Calculated properties

Formula & Case & Functional & Remark & Result \\
\hline
reaction Mo(Cp)* → Mo* + (Cp)* on Mo(110) precovered with 10.7 O per nm² & periodic surface cell of 1.12 square nanometres & r2SCAN+rVV10//rev-vdW-DF2 & the same calculation in rev-vdW-DF2 missed its lab check on clean surfaces' barriers; the layer rearranges into a higher form than its reference, and a lower one may exist; the layer has a lower arrangement that the search missed; the saddle has no imaginary mode on a rigid slab; DFT didn't follow the whole path & transition-state energy relative to the separately adsorbed products 1.72 eV \\
reaction CCHC* → CHC* + C* on Ru(0001) precovered with 3.9 CN per nm² & periodic surface cell of 1.02 square nanometres & RPBE//rev-vdW-DF2 & - & transition-state energy relative to the separately adsorbed products 0.83 eV; change in transition-state energy from the clean surface, with both energies relative to the gas 0.77 eV \\
reaction SiCl2SiCl3* → SiCl3* + SiCl2* on Si-terminated tetragonal MoSi2(112) precovered with 7.3 N per nm² & periodic surface cell of 1.24 square nanometres & r2SCAN+rVV10//rev-vdW-DF2 & the same calculation in rev-vdW-DF2 missed its lab check on clean surfaces' barriers; the surface itself rearranges; the layer rearranges into a lower form than its reference; the layer has a lower arrangement that the search missed; may include a further rebuilding of the surface; a lower path, on which other bonds change too, may exist & transition-state energy relative to the separately adsorbed products 1.37 eV \\